DFT results

* Sr<sub>2</sub>Pd<sub>4</sub>CuGe<sub>3</sub> (space group P-4m2, #115): r²SCAN bulk modulus 96 GPa
* elpasolite Rb<sub>2</sub>NaFeF<sub>6</sub>: r²SCAN+U bulk modulus 48 GPa
* YP3O9 (space group Cc): r²SCAN bulk modulus 35 GPa
* AgNbWO<sub>6</sub> (space group P-31c, #163): r²SCAN bulk modulus 83 GPa